First-principles data

AuBe12 (I4/mmm); DFT-r2SCAN; wavelength of the dip in reflectivity: 570 nm; reflectivity at the dip wavelength: 43 %
ScNi (Pnma); DFT-r2SCAN; wavelength of the dip in reflectivity: 460 nm; reflectivity at the dip wavelength: 48 %
Au4Ga2Sn (R-3m); DFT-r2SCAN; wavelength of the dip in reflectivity: 520 nm; reflectivity at the dip wavelength: 74 %
YSc6S8 (Fm-3m); DFT-r2SCAN; wavelength of the dip in reflectivity: 520 nm; reflectivity at the dip wavelength: 2 %
AgAl7 (P-1); DFT-r2SCAN; wavelength of the dip in reflectivity: 670 nm; reflectivity at the dip wavelength: 82 %
Cu12Al3Si (P4/mmm); DFT-r2SCAN; wavelength of the dip in reflectivity: 520 nm; reflectivity at the dip wavelength: 46 %
Y5Pt6 (Cmmm); DFT-r2SCAN; wavelength of the dip in reflectivity: 660 nm; reflectivity at the dip wavelength: 42 %
Ti2IrTe6 (C2/m); r²SCAN+rVV10; wavelength of the dip in reflectivity: 540 nm; reflectivity at the dip wavelength: 38 %
Sc2Ni (P-62m); DFT-r2SCAN; wavelength of the dip in reflectivity: 490 nm; reflectivity at the dip wavelength: 43 %
La2InGa4Al3 (P-4m2); DFT-r2SCAN; wavelength of the dip in reflectivity: 520 nm; reflectivity at the dip wavelength: 61 %
hafnium pentatelluride (Cmcm); r²SCAN+rVV10; wavelength of the dip in reflectivity: 400 nm; reflectivity at the dip wavelength: 32 %
Ba3Mg4In2 (C2/m); DFT-r2SCAN; wavelength of the dip in reflectivity: 520 nm; reflectivity at the dip wavelength: 47 %
Mn2TaGa (Fm-3m); DFT-r2SCAN; wavelength of the dip in reflectivity: 520 nm; reflectivity at the dip wavelength: 45 %
SrZnSb2 (I4/mmm); r²SCAN+rVV10; wavelength of the dip in reflectivity: 630 nm; reflectivity at the dip wavelength: 26 %
LaTaNbRu2 (I-4m2); DFT-r2SCAN; wavelength of the dip in reflectivity: 490 nm; reflectivity at the dip wavelength: 50 %
Li5Tl2 (R-3m); DFT-r2SCAN; wavelength of the dip in reflectivity: 440 nm; reflectivity at the dip wavelength: 32 %